DFT results

Task: estimate the LAK on r²SCAN geometries result for InGaZnO4 (R3m) with Sr on 11.1% of the Zn sites (1.4×10²¹ cm⁻³) (crystal with Ga and Zn in separate layers, periodic array of neutral dopants, at the undoped r2SCAN lattice, no spin-orbit coupling) (remark: not checked against measurements).
Answer: number of free carriers per dopant atom in the host bands 0.00

Q: What does LAK on r²SCAN geometries give for Si-site-doped SiGe (F-43m) with 3.7×10²⁰ Pb atoms per cm³ (1.56% of that sublattice) (ordered-alloy model without spin-orbit coupling, periodic arrangement of neutral dopant atoms, undoped bulk r2SCAN cell dimensions) (remark: not checked against measurements)?
A: The number of free carriers per dopant atom in the host bands is 0.00.

Task: estimate the HSE06 on r²SCAN geometries result for Se-doped 4H-SiC (P6₃mc, 1.3×10²¹ cm⁻³, 2.78% of Si sites substituted) (neutral dopant in a periodic supercell, quasi-cubic site with 4 C neighbors, undoped r2SCAN lattice parameters, 3m site symmetry, without SOC) (remark: not checked against measurements; another form is close in energy, and other methods may prefer it; one dopant per cell can't show mixed charge states).
Answer: number of free carriers per dopant atom in the host bands 0.00

Task: estimate the r²SCAN on r²SCAN+rVV10 geometries result for 2H-MoTe2:Ge (P63/mmc, [Ge] = 5.4×10²⁰ cm⁻³, 2.08% of Te sites) (non-SOC calculation, bulk layered phase, ordered array of charge-neutral dopants, undoped lattice constants from r2SCAN+rVV10) (remark: not checked against measurements; one dopant per cell can't show mixed charge states).
Answer: number of free carriers per dopant atom in the host bands 0.00

Q: What does DFT-r2SCAN give for 3C-SiC:Be (F-43m, [Be] = 1.5×10²¹ cm⁻³, 3.12% of C sites) (non-SOC calculation, ordered array of charge-neutral dopants, undoped r2SCAN cell parameters, dopant point group -42m) (remark: not checked against measurements; another form is close in energy, and other methods may prefer it; one dopant per cell can't show mixed charge states)?
A: The number of free carriers per dopant atom in the host bands is 0.00.

Task: estimate the LAK on r²SCAN geometries result for the R3m phase of InGaZnO4 with boron impurities occupying 6.25% of the indium lattice sites (7.7×10²⁰ per cm³) (Ga and Zn each in their own layers, supercell of neutral dopants, lattice constants from undoped r2SCAN, 3m dopant site, SOC not included) (remark: not checked against measurements; another form is close in energy, and other methods may prefer it).
Answer: number of free carriers per dopant atom in the host bands 0.00

Q: What does LAK on r²SCAN+rVV10 geometries give for 2H-WS2:Fe (P63/mmc, [Fe] = 7.7×10²⁰ cm⁻³, 4.17% of W sites) (layered bulk, ordered neutral dopant array, undoped-host r2SCAN+rVV10 cell, -6m2 site, no SOC) (remark: not checked against measurements; another form is close in energy, and other methods may prefer it; one dopant per cell can't show mixed charge states)?
A: The number of free carriers per dopant atom in the host bands is 0.00.

Q: What does DFT-r2SCAN give for Zn-doped 4H-SiC (P6₃mc, 1.3×10²¹ cm⁻³, 2.78% of C sites substituted) (r2SCAN cell dimensions of the dopant-free crystal, periodic neutral dopants, h site 4-fold coordinated by Si, local point group 3m, spin-orbit effects excluded) (remark: not checked against measurements; another form is close in energy, and other methods may prefer it; one dopant per cell can't show mixed charge states)?
A: The number of free carriers per dopant atom in the host bands is 0.00.

Task: estimate the TASK on r²SCAN+rVV10 geometries result for HfS2 (P-3m1) with V replacing 2.08% of the Hf atoms, i.e. 3.1×10²⁰ V atoms per cm³ (non-SOC calculation, bulk layered phase, ordered array of charge-neutral dopants, undoped lattice constants from r2SCAN+rVV10) (remark: not checked against measurements; one dopant per cell can't show mixed charge states).
Answer: number of free carriers per dopant atom in the host bands 0.00

Q: What does TASK on r²SCAN geometries give for InGaZnO4 in the R3m structure with 11.1% Mn occupancy of the In positions (dopant density 1.4×10²¹ cm⁻³) (gallium and zinc occupying different crystal layers, neutral dopant superlattice, r2SCAN cell parameters of the undoped host, SOC excluded) (remark: not checked against measurements; one dopant per cell can't show mixed charge states)?
A: The number of free carriers per dopant atom in the host bands is 0.00.

Q: What does TASK on r²SCAN geometries give for heavily lanthanum-doped β-Ga2O3 (C2/m) with dopants occupying 8.33% of the gallium sites (3.2×10²¹ atoms/cm³) (dopants: neutral and periodic, site neighbors: 6 O, lattice: undoped r2SCAN, SOC: off) (remark: not checked against measurements; the host is distorted throughout the cell)?
A: The number of free carriers per dopant atom in the host bands is 0.00.

Task: estimate the LAK on r²SCAN+rVV10 geometries result for 2H-WS2 (P63/mmc) with Se on 6.25% of the S sites (2.3×10²¹ cm⁻³) (bulk layered crystal, periodic array of neutral dopants, at the undoped r2SCAN+rVV10 lattice, no spin-orbit coupling) (remark: not checked against measurements).
Answer: number of free carriers per dopant atom in the host bands 0.00

Task: estimate the LAK on r²SCAN geometries result for Si3Ge (P-4m2) with Pb on 6.25% of the Ge sites (7.5×10²⁰ cm⁻³) (ordered alloy, periodic array of neutral dopants, at the undoped r2SCAN lattice, no spin-orbit coupling) (remark: not checked against measurements).
Answer: number of free carriers per dopant atom in the host bands 0.00

Q: What does LAK on r²SCAN geometries give for Si-site-doped SiGe (F-43m) with 7.3×10²⁰ O atoms per cm³ (3.12% of that sublattice) (ordered alloy, periodic neutral dopants on 3m-symmetry sites, pristine r2SCAN cell, no SOC) (remark: not checked against measurements; another form is close in energy, and other methods may prefer it; one dopant per cell can't show mixed charge states)?
A: The number of free carriers per dopant atom in the host bands is 0.00.

Task: estimate the HSE06 on r²SCAN geometries result for Mo_Ga-doped α-Ga2O3 (R-3c) at 6.25% Ga-site occupancy (2.6×10^21 cm^-3) (periodically repeated neutral dopants, lattice constants fixed at the undoped r2SCAN values, no SOC) (remark: not checked against measurements; one dopant per cell can't show mixed charge states).
Answer: number of free carriers per dopant atom in the host bands 0.00

Q: What does HSE06 on r²SCAN geometries give for bulk Si (Fd-3m) containing Mn_Si defects at a site fraction of 1.56% (7.7×10²⁰ cm⁻³) (non-SOC calculation, ordered array of charge-neutral dopants, undoped r2SCAN cell parameters, dopant point group -43m) (remark: not checked against measurements; one dopant per cell can't show mixed charge states)?
A: The number of free carriers per dopant atom in the host bands is 0.00.

Task: estimate the LAK on r²SCAN geometries result for heavily carbon-doped AlN (P63mc, 2.78% of the aluminum replaced, 1.3×10²¹ dopant atoms/cm³) (periodic array of neutral dopants, undoped r2SCAN lattice, site symmetry m, no SOC) (remark: not checked against measurements; one dopant per cell can't show mixed charge states).
Answer: number of free carriers per dopant atom in the host bands 0.00

Task: estimate the LAK on r²SCAN geometries result for InGaZnO4 in the R3m structure with 2.78% S occupancy of the O positions (dopant density 1.4×10²¹ cm⁻³) (Ga and Zn in separate layers, periodic neutral dopants, site beside 1 Ga and 3 Zn, undoped r2SCAN lattice, site symmetry m, no SOC) (remark: not checked against measurements; another form is close in energy, and other methods may prefer it).
Answer: number of free carriers per dopant atom in the host bands 0.00

Q: What does LAK on r²SCAN+rVV10 geometries give for substitutionally doped 2H-MoSe2 (P63/mmc, Te on Se, site fraction 6.25%, N_Te = 2.0×10²¹ cm⁻³) (non-SOC calculation, bulk layered phase, ordered array of charge-neutral dopants, undoped lattice constants from r2SCAN+rVV10) (remark: not checked against measurements)?
A: The number of free carriers per dopant atom in the host bands is 0.00.

Task: estimate the LAK on r²SCAN geometries result for heavily indium-doped AlN (P63mc, 2.78% of the aluminum replaced, 1.3×10²¹ dopant atoms/cm³) (periodically repeated neutral dopants, lattice constants fixed at the undoped r2SCAN values, no SOC) (remark: not checked against measurements).
Answer: number of free carriers per dopant atom in the host bands 0.00

Task: estimate the DFT-r2SCAN result for AlN (P63mc) with Ga on 2.78% of the Al sites (1.3×10²¹ cm⁻³) (periodic array of neutral dopants, at the undoped r2SCAN lattice, no spin-orbit coupling) (remark: not checked against measurements).
Answer: number of free carriers per dopant atom in the host bands 0.00

Q: What does HSE06 on r²SCAN geometries give for 3C-SiC:V (F-43m, [V] = 1.5×10²¹ cm⁻³, 3.12% of C sites) (non-SOC calculation, ordered array of charge-neutral dopants, undoped r2SCAN cell parameters, dopant point group 3m) (remark: not checked against measurements; one dopant per cell can't show mixed charge states)?
A: The number of free carriers per dopant atom in the host bands is 0.00.

Task: estimate the DFT-r2SCAN result for 3C-SiC:Tl (F-43m, [Tl] = 1.5×10²¹ cm⁻³, 3.12% of C sites) (periodically repeated neutral dopants, lattice constants fixed at the undoped r2SCAN values, no SOC) (remark: not checked against measurements; one dopant per cell can't show mixed charge states).
Answer: number of free carriers per dopant atom in the host bands 0.00

Task: estimate the HSE06 on r²SCAN geometries result for Si3Ge in the P-4m2 structure with 12.5% Pb occupancy of the Ge sublattice (1.5×10²¹ cm⁻³) (ordered-alloy model without spin-orbit coupling, periodic arrangement of neutral dopant atoms, undoped bulk r2SCAN cell dimensions) (remark: not checked against measurements).
Answer: number of free carriers per dopant atom in the host bands 0.00, theoretical bandgap of the undoped material 0.905 eV and theoretical lowest unoccupied minus highest occupied band energy in the doped supercell over the k-point set 0.688 eV

Task: estimate the LAK on r²SCAN geometries result for Ga-site-doped GaP (F-43m) with 3.9×10²⁰ C atoms per cm³ (1.56% of that sublattice) (periodically repeated neutral dopants, lattice constants fixed at the undoped r2SCAN values, no SOC) (remark: not checked against measurements; one dopant per cell can't show mixed charge states).
Answer: number of free carriers per dopant atom in the host bands 0.00

Q: What does LAK on r²SCAN geometries give for 4H-SiC (P63mc) doped with 7.6×10²⁰ cm⁻³ Te (1.56% of the C sublattice) (neutral charge state, periodic dopant images, hexagonal site coordinated by 4 Si, cell held at the pristine r2SCAN lattice, point symmetry m (Cs), SOC neglected) (remark: not checked against measurements; another form is close in energy, and other methods may prefer it; one dopant per cell can't show mixed charge states)?
A: The number of free carriers per dopant atom in the host bands is 0.00.

Q: What does TASK on r²SCAN geometries give for 3C-SiC (F-43m) with Cd on 1.56% of the Si sites (7.6×10²⁰ cm⁻³) (periodic array of neutral dopants, at the undoped r2SCAN lattice, no spin-orbit coupling) (remark: not checked against measurements; one dopant per cell can't show mixed charge states)?
A: The number of free carriers per dopant atom in the host bands is 0.00.

Q: What does DFT-r2SCAN give for the R3m phase of InGaZnO4 with antimony impurities occupying 6.25% of the gallium lattice sites (7.7×10²⁰ per cm³) (Ga and Zn each in their own layers, supercell of neutral dopants, lattice constants from undoped r2SCAN, 3m dopant site, SOC not included) (remark: not checked against measurements; another form is close in energy, and other methods may prefer it; one dopant per cell can't show mixed charge states)?
A: The number of free carriers per dopant atom in the host bands is 0.00.

Task: estimate the HSE06 on r²SCAN geometries result for InGaZnO4 (R3m) with Mn on 11.1% of the Zn sites (1.4×10²¹ cm⁻³) (crystal with Ga and Zn in separate layers, periodic array of neutral dopants, at the undoped r2SCAN lattice, no spin-orbit coupling) (remark: not checked against measurements; one dopant per cell can't show mixed charge states).
Answer: number of free carriers per dopant atom in the host bands 0.00

Task: estimate the LAK on r²SCAN geometries result for MgZnO2 (Pmc21) with Hf on 6.25% of the Zn sites (1.3×10²¹ cm⁻³) (ordered alloy, periodic array of neutral dopants, at the undoped r2SCAN lattice, no spin-orbit coupling) (remark: not checked against measurements; one dopant per cell can't show mixed charge states).
Answer: number of free carriers per dopant atom in the host bands 0.00

Q: What does HSE06 on r²SCAN geometries give for 7.6×10²⁰ cm⁻³ Ti-doped SiC (polytype 3C, F-43m, Si-site dopant fraction 1.56%) (periodically repeated neutral dopants, lattice constants fixed at the undoped r2SCAN values, no SOC) (remark: not checked against measurements)?
A: The number of free carriers per dopant atom in the host bands is 0.00, the theoretical bandgap of the undoped material is 2.223 eV and the theoretical lowest unoccupied minus highest occupied band energy in the doped supercell over the k-point set is 2.270 eV.